Computed values

According to DD-PBE0 on HSE06 geometries, Ga on Al's site next to Zr on Al's site in alpha-Al2O3 (space group R-3c) (charge 0, spin 1/2, about C1 symmetry, nucleus: Al with 6 O at 1.80 to 2.00 Å, 3.25 Å from the atom with the most spin) (remark: this charge is never the stable one; the isotropic part lacks core polarization) has an isotropic hyperfine parameter a for ²⁷Al of 14.3 MHz and a b(²⁷Al) = (A_∥ − A_iso)/2 of 0.80 MHz. At the r2SCAN on HSE06 geometries level, the (v_N + S_N) complex in wurtzite AlN (space group P6_3mc) (charge -1, spin 1/2, about C1 symmetry, nucleus: Al with 3 N at 1.93 to 1.95 Å, 2.91 Å from the atom with the most spin) (remark: the isotropic part lacks core polarization) shows an isotropic hyperfine parameter a for ²⁷Al of 190 MHz and a b(²⁷Al) = (A_∥ − A_iso)/2 of 15.1 MHz.